* α-cristobalite SiO2(101) surface with a single-silanol density of 4.9 nm⁻², reaction O-MoOCl3* + H2O → O-MoCl3(OH)2* (addition across a double bond; following O-H* + MoOCl4 → O-MoOCl3* + HCl; the grafted Mo is bonded to one O of the surface), 1.63 nm² surface cell: transition-state theory on HSE06-D3(BJ)//r²SCAN+rVV10 (remark: not checked against measurements; a higher saddle may lie on the way) log10 of the rate of crossing the barrier in s⁻¹ (from the gas at 1 Torr, per free site, 100 °C) -12.0, log10 of the rate of crossing the barrier in s⁻¹ (from the gas at 1 Torr, per free site, 200 °C) -9.2, log10 of the rate of crossing the barrier in s⁻¹ (from the gas at 1 Torr, per free site, 300 °C) -7.3, log10 of the rate of crossing the barrier in s⁻¹ (from the gas at 1 Torr, per free site, 400 °C) -6.0, log10 of the rate constant of crossing the barrier in s⁻¹ (from the adsorbed state, 100 °C) -11.4, log10 of the rate constant of crossing the barrier in s⁻¹ (from the adsorbed state, 200 °C) -6.3
* Si(110), with one H on each top Si atom, etch step (*Si)(*SiH)SiF2 + HCl(g) → (*SiH)SiClF2 + *SiH (HCl breaking the Si-Si back bond; once the site has reacted with 1 HF), 1.25 nm² cell: transition-state theory on RPBE//r²SCAN+rVV10 (remark: r2SCAN+rVV10 missed its lab check on barriers) log10 of the rate of crossing the barrier in s⁻¹ (from the gas at 1 Torr, per free site, 25 °C) -32.0, log10 of the rate of crossing the barrier in s⁻¹ (from the gas at 1 Torr, per free site, 250 °C) -17.0, log10 of the rate of crossing the barrier in s⁻¹ (from the gas at 1 Torr, per free site, 600 °C) -8.9